DFT results

HSE06+D3 predicts that Pt6S5Br2 [Amm2] has a calculated bandgap energy of 1.80 eV.